Simulation summary

Compound, Space group, Case, Method, Result
BeCdSi2P4, I-4, -, GLLB-SC, m_h* (harmonic average over directions) 0.342 m_e
Cd5HgSSe5, "R3, #146", -, DFT-PBEsol, Debye temperature from elastic constants 176.6 K
HfNi5, "Cmmm, #65", biaxially strained by -3% in the (100) plane, HISS, volume per atom 11 A^3/atom
La6Al3ZnCd2, "Cmmm, #65", -, DFT-PBEsol, DOS within ~0.4 eV of E_F 0.815 states/eV per atom; arithmetic mean of the Voigt and Reuss shear moduli 23.09 GPa; Hill Young's modulus E_H 60.12 GPa; highest zone-center phonon frequency of the computed cell 230.8 cm-1; ΔE_mix vs. P4/mmm La2AlCd and P4/mmm La2AlZn 6.915 meV per atom; Poisson's ratio from the Hill-averaged bulk and shear moduli 0.302